Calculated properties

SCAN predicts that trigonal W₃Se₂Te₄ in P3m1 has a theoretical smallest direct gap of 0.350 eV.
GGA-PBEsol gives rhombohedral MgPb₄S₅ in R3̄m (-1% uniaxial strain along [11-20]) (remark: doubtful: the gap is so narrow that the bands may be crossed or inverted) a theoretical smallest direct gap of 0.421 eV.
HSE06@PBE gives monoclinic Hg₂SO₄ in P2/c (-2.4% uniaxial strain along [010]) a theoretical smallest direct gap of 4.067 eV.
HSE06 hybrid DFT predicts that calcium-ferrite-type CaGa₂O₄ has a theoretical smallest direct gap of 5.132 eV.
M08-SO gives monoclinic C₁₈H₁₅NO₂ in P2₁ (at 1.5 GPa) a theoretical smallest direct gap of 7.188 eV.
GGA-PBEsol predicts that tetragonal NaAlSe₂ in I4̄2d (+0.8% uniaxial strain along [110]) has a theoretical smallest direct gap of 2.530 eV.
GW (G₀W₀@r2SCAN) gives orthorhombic Sn₂ZnSSe₂ in Cmc2₁ a theoretical smallest direct gap of 2.160 eV.
r2SCAN+D3(BJ) predicts that orthorhombic MgSn₂ZnO₄ in Imm2 has a theoretical smallest direct gap of 2.193 eV.
GGA-PBEsol gives BaGa2PbO6 in R-3 a theoretical smallest direct gap of 2.440 eV.
HSE06 hybrid DFT gives AgGaS2 in P3m1 a theoretical smallest direct gap of 2.123 eV and a hole mass (harmonic mean over directions) of 0.527 m_e. Experimentally, AgGaS2 (I-42d) has a band gap of 2.56 eV.
HSE06 hybrid DFT predicts that monoclinic Pb₃SnTe₄ in C2/m (-0.5% biaxial strain in the (001) plane) has a theoretical smallest direct gap of 0.890 eV.
HSEsol predicts that triclinic C₂H₇N₃O₂ in P1̄ (at 4 GPa) has a theoretical smallest direct gap of 4.930 eV.
DFT-LDA predicts that monoclinic HfSnPt₂Se₈ in P2/m (-1.5% biaxial strain in the (001) plane) has a theoretical smallest direct gap of 0.739 eV.
HSE06 hybrid DFT predicts that monoclinic In₆Al₃GaP₁₀ in Pm (-4.5% biaxial strain in the (100) plane) has a theoretical smallest direct gap of 1.717 eV, a hole mass (harmonic mean over directions) of 0.272 m_e, an energy relative to the unstrained cell of 49.70 meV/atom and a mean in-plane stress, positive in tension of -7.815 GPa.
HSE06+D3 gives triclinic C₅H₃BrN₂O₂ in P1 (at 4 GPa) a theoretical smallest direct gap of 3.196 eV and a hole mass (harmonic mean over directions) of 2.081 m_e.
DD-RSH-CAM predicts that tetragonal SrMoO₄ in I4₁/a (at 16 GPa) has a theoretical smallest direct gap of 6.759 eV.
vdW-DF-cx gives triclinic C₄Br₄S₃ in P1̄ a theoretical smallest direct gap of 1.537 eV.
HSE06 hybrid DFT predicts that In2Al6As7P in P3m1 has a theoretical smallest direct gap of 1.806 eV.
GW (G₀W₀@PBE) predicts that orthorhombic CaPb₂Hf₃O₉ in Cmmm (at 4.5 GPa) has a theoretical smallest direct gap of 3.830 eV.
HSE06 hybrid DFT gives Pb4SSe2Te in P2/m a theoretical smallest direct gap of 0.639 eV.
TPSSh predicts that orthorhombic CuAlSnSe₄ in Imma has a theoretical smallest direct gap of 0.790 eV.
HSE06 hybrid DFT gives monoclinic Hf₂Pt₂S₃Se₅ in Pm a theoretical smallest direct gap of 0.972 eV and a median energy of the optical transitions of 3.415 eV.
HSE06 hybrid DFT predicts that orthorhombic Cs₂MgSi in Cmcm has a theoretical smallest direct gap of 0.685 eV.
HSE06 hybrid DFT predicts that trigonal Zn₆STe₅ in P3m1 (-3% biaxial strain in the (10-10) plane) has a theoretical smallest direct gap of 1.378 eV, an energy relative to the unstrained cell of 15.87 meV/atom and a mean in-plane stress, positive in tension of -2.990 GPa.